Simulation summary

[DFT-r2SCAN] hexagonal V₂Fe₃Ge (space group P6₃/mmc): unscreened free-electron (Drude) plasma energy = 2.23 eV, smallest principal Drude plasma energy ħω_p = 2.18 eV, lowest bulk plasmon energy = 19.42 eV, solar absorptance αs (opaque) = 42 %, visible light transmission (VLT) through a 10 nm film = 20 %, hyperbolic bandwidth = 0.00 eV